Computed values

amorphous SiO2 with 4.1 OH per nm², reaction O-H* + HfCp(OMe)3 → O-Hf(C5H5)(OMe)2* + MeOH (HfCp(OMe)3 = (cyclopentadienyl)trimethoxohafnium) at a full inhibitor layer of bis(dimethylamino)dimethylsilane (bound by SiMe2(NMe2)2 + H* → SiC4H12N* + C2H7N; 2.1 per nm²), 1.45 nm² cell, gas at 10 Pa | transition-state theory on rev-vdW-DF2//r²SCAN+rVV10 (remark: not checked against measurements; one patch of a glass that a learned potential made; the slab has a lower form; with estimated vibrations) | Arrhenius parameter E_a for the rate constant from the adsorbed state at 250 °C: 0.73 eV | decadic logarithm of the rate coefficient in s⁻¹ for reaction out of the adsorbed state at 250 °C: 1.3 | log10 of the backward rate constant (s⁻¹) at 250 °C: 7.6 | log10 of the reaction probability per impingement at T = 250 °C: -12.2